DFT results

We ran HSE06 (partly with r2SCAN force constants) + T-matrix and Boltzmann transport on Cl on N's site in wurtzite AlN (P63mc) (charge +2, no free-carrier scattering, averaged over directions) (remark: the same calculation in r2SCAN missed its lab check on dopants that give free carriers; the defect's scattering is probably a little low) and found that its defect concentration giving Δκ_L/κ_L,0 = −10% at 300 K is 5.6e+18 cm⁻³ and its defect concentration giving Δκ_L/κ_L,0 = −50% at 300 K is 9.5e+19 cm⁻³.
When Nb_Al in α-Al2O3 (No. 167) (+2 charge state, excluding phonon scattering by free carriers, isotropic average) is calculated with HSE06 (partly with r2SCAN force constants) + T-matrix and Boltzmann transport (remark: the same calculation in r2SCAN missed its lab check on dopants that give free carriers; the defect's scattering is probably a little low; may not be converged in the phonon mesh), the defect concentration giving Δκ_L/κ_L,0 = −10% at 300 K is 2.2e+19 cm⁻³ and the defect concentration giving Δκ_L/κ_L,0 = −50% at 300 K is 3.9e+20 cm⁻³.
When C_Ga in beta-Ga2O3 (average over crystal directions, C relaxed away from the tetrahedral Ga position, charge state +1, phonon–carrier scattering not included) is calculated with r2SCAN + T-matrix and Boltzmann transport (remark: this method missed its lab check on dopants that give free carriers; the defect's scattering is probably a little low), the defect concentration giving Δκ_L/κ_L,0 = −10% at 300 K is 4.2e+19 cm⁻³ and the defect concentration giving Δκ_L/κ_L,0 = −50% at 300 K is 6.8e+20 cm⁻³.
We ran HSE06 (partly with r2SCAN force constants) + T-matrix and Boltzmann transport on Sb_P in zincblende BP (charge-neutral) (remark: the same calculation in r2SCAN missed its lab check) and found that its defect concentration giving Δκ_L/κ_L,0 = −10% at 300 K is 1e+18 cm⁻³ and its defect concentration giving Δκ_L/κ_L,0 = −50% at 300 K is 2.8e+19 cm⁻³.
When P_i in cubic BAs (charge state -1, free-carrier scattering neglected) is calculated with r2SCAN + T-matrix and Boltzmann transport (remark: this method missed its lab check on dopants that give free carriers), the defect concentration giving Δκ_L/κ_L,0 = −10% at 300 K is 3.6e+17 cm⁻³ and the defect concentration giving Δκ_L/κ_L,0 = −50% at 300 K is 3.8e+18 cm⁻³.
We ran HSE06 (partly with r2SCAN force constants) + T-matrix and Boltzmann transport on Zr_C in 4H-SiC (No. 186) (polytype 4H, site C(k), defect charge +2, Zr off-site after relaxation, scattering by free carriers excluded, direction-averaged) (remark: the same calculation in r2SCAN missed its lab check on dopants that give free carriers; the defect's scattering is probably a little low; from a small supercell, whose images affect the defect strongly) and found that its defect concentration giving Δκ_L/κ_L,0 = −10% at 300 K is 1.4e+18 cm⁻³ and its defect concentration giving Δκ_L/κ_L,0 = −50% at 300 K is 1.9e+19 cm⁻³.
When Ru on Ge's site in diamond-cubic Ge (Fd-3m) (neutral) is calculated with HSE06 (partly with r2SCAN force constants) + T-matrix and Boltzmann transport (remark: the same calculation in r2SCAN missed its lab check; from a small supercell, whose images affect the defect strongly), the defect concentration giving Δκ_L/κ_L,0 = −10% at 300 K is 2.7e+19 cm⁻³ and the defect concentration giving Δκ_L/κ_L,0 = −50% at 300 K is 6.5e+20 cm⁻³.
When interstitial O in BN (F-43m) (charge -2, no free-carrier scattering) is calculated with PBEsol (partly with r2SCAN force constants) + T-matrix and Boltzmann transport (remark: the same calculation in r2SCAN missed its lab check on dopants that give free carriers; the defect's scattering is probably a little low), the defect concentration giving Δκ_L/κ_L,0 = −10% at 300 K is 3e+18 cm⁻³ and the defect concentration giving Δκ_L/κ_L,0 = −50% at 300 K is 4.2e+19 cm⁻³.